First-principles data

At the r2SCAN level, an O atom (bonded to 2 In and 2 Zn; 3.59 Å from the defect) at interstitial H (charge -1; as a hydroxyl; nearest metals Zn at 2.3 Å, Zn at 2.5 Å, In at 2.6 Å, In at 2.6 Å and Ga at 3.0 Å) in amorphous InGaZnO4 (cooled at 3 K/ps) (remark: not checked against measurements; a learned potential made the glass; it may ionize in a larger cell; metals trap two of the electrons, and in HSE06 such forms are almost never as stable as charge +1; without the cell's charged background, about 0.2 eV higher per unit of positive charge; with the core hole its sign may differ) shows an initial-state O 1s core-level shift (CLS) from the mean O binding energy in the defect-free film of -0.61 eV and an O 1s BE shift (initial state only, same atom, defective minus pristine) of -0.03 eV.